crystal, space group, system, functional, remark, result
Sr2CaIr, #62, "Fe at the Ir position, 1 of 8 replaced", r²SCAN+rVV10, -, DOS within ~0.4 eV of E_F 0.560 states/eV per atom; spin polarization around the Fermi energy 3.16 %; total spin moment m_s of the cell 2.359 Bohr magnetons; highest spin moment of any atom 2.933 Bohr magnetons
Y6CoCu5, C2/m, "Au substituting for Cu (site 2 of 3), 1 in 10", DFT (PBEsol), -, DOS within ~0.4 eV of E_F 0.712 states/eV per atom
Mn2Fe4PdNi5, #10, "Re at the Mn position, 1 of 4 replaced", hybrid DFT (HSE06), doubtful: it includes the strain energy of another functional's geometry, substitutional energy 0.85 eV
Ta4Al5, #139, "Sn at the Al position (next to 8 Al and 4 Ta), 1 of 15 replaced", hybrid DFT (HSE06), -, DOS within ~0.4 eV of E_F 0.337 states/eV per atom
Pt8Sn, I4/mmm, "(100) surface, 8.4 Å film", DFT (r2SCAN), -, average nearest-neighbor distance 2.692 Å; distance between the top and bottom atomic planes of the slab 6.885 Å; min. internuclear distance 2.667 Å
AgZnPS3O, #1, -, DFT (PBEsol), -, atomic volume 19.7 A^3/atom
FePd2Cu, I4/mmm, "(100) surface, 3.9 Å film", EAM (force field), -, surface energy σ 1.70 J m⁻²
Cd3Zn3S2Te3Se, #6, -, PET-OMAD-S (machine-learned potential), -, atomic volume 26.7 A^3/atom
Pb2SSe, Cm, -, MACE-MPA-0 (machine-learned potential), -, arithmetic mean of the Voigt and Reuss shear moduli 21.31 GPa; modulus of elasticity (Hill average) 54.53 GPa; polycrystalline Poisson's ratio ν (Hill average) 0.280
RuAl6Si2(10-10) slab, #189, film 17.5 angstroms in thickness, WC, doubtful: it includes the strain energy of another functional's geometry, surface energy σ 0.98 J m⁻²
KCuS(001) slab, #62, film 9.3 angstroms in thickness, PBEsol+D3, -, ionization potential 3.48 eV
Y4Hf2AsP5, #12, -, PET-OMat-S (machine-learned potential), -, formation energy from the elements -1.51 eV/atom
TaW4Mo, #11, "neutral missing W atom (next to 3 Mo and 5 W), 24 atoms/cell", rev-vdW-DF2, -, DOS within ~0.4 eV of E_F 0.615 states/eV per atom
Y2Pt3CuGe4, P-4m2, -, r²SCAN+SOC, -, DOS within ~0.4 eV of E_F 0.399 states/eV per atom
RbCoF3, #123, "Cu at the Co position, 1 of 6 replaced", DFT (r2SCAN), doubtful: it includes the strain energy of another functional's geometry, substitutional energy -0.50 eV
Ti5Nb2Au, #139, "neutral missing Ti atom (next to 2 Au, 4 Nb and 2 Ti), 32-atom simulation cell, with respect to the elemental phases", hybrid DFT (HSE06), doubtful: it includes the strain energy of another functional's geometry, E_f 1.93 eV
Ba2Sr3Ca4(100) slab, #12, film 8.3 angstroms in thickness, DFT (r2SCAN), -, DOS within ~0.2 eV of E_F 1.385 states/eV per atom
Co6Ga5Ge(010) slab, #65, film 6.0 angstroms in thickness, DFT (r2SCAN), doubtful, surface energy σ 1.53 J m⁻²
TeAsI, #11, "2D sheet, 2-layer", HSE06+D3, -, electron affinity 4.30 eV
CdAl2S3Se, #1, "neutral Cd on the Al site (site 1 of 2), 35-atom simulation cell, with respect to the elemental phases", hybrid DFT (HSE06), doubtful: it includes the strain energy of another functional's geometry, E_f 3.18 eV
FeAlSi, #107, "Pb at the Al position, 1 of 9 replaced", mTASK, -, DOS within ~0.4 eV of E_F 0.151 states/eV per atom; spin polarization around the Fermi energy 83.32 %; total spin moment m_s of the cell 10 Bohr magnetons; highest spin moment of any atom 1.713 Bohr magnetons
YPt2In(010) slab, #11, film 4.4 angstroms in thickness, DFT (PBEsol), -, calculated bandgap energy 0.00 eV
KInS(001) slab, #63, film 12.0 angstroms in thickness, PET-OMAD-S (machine-learned potential), -, surface energy σ 0.25 J m⁻²
TiZnGa(11-20) slab, #187, film 12.5 angstroms in thickness, DFT (r2SCAN), -, work function 4.68 eV
Hf3C2Sb, #194, "neutral Sb on the Hf site (3-fold site), 48 atoms/cell", DFT (r2SCAN), -, average displacement of first-nearest-neighbor atoms away from the defect site 0.093 Å; largest displacement of a host atom 0.099 Å
Ca2NbNi3As4, #21, "P at the As position (site 3 of 3), 1 of 12 replaced", r²SCAN+SOC, doubtful: it includes the strain energy of another functional's geometry, substitutional energy -0.40 eV
WMo, P4/nmm, -, DFT (PBEsol), -, DOS within ~0.2 eV of E_F 0.553 states/eV per atom
Pd2Ni(100) slab, #139, film 6.8 angstroms in thickness, optB88-vdW, -, work function 4.65 eV
Mg2HfZrRh4, #123, "neutral missing Rh atom, 32-atom simulation cell, with respect to the elemental phases", r²SCAN+SOC, doubtful: it includes the strain energy of another functional's geometry, E_f 2.67 eV
Y4SnSbS2, #10, -, PET-OMat-S (machine-learned potential), -, formation energy from the elements -1.44 eV/atom
Cd3Zn2SSe4, R3m, -, MACE-MPA-0+D3(BJ) (machine-learned potential), -, atomic volume 25.6 A^3/atom
fluorite-type PtAl2, #225, "Lu at the Pt position, 1 of 16 replaced", hybrid DFT (HSE06), -, substitutional energy 3.27 eV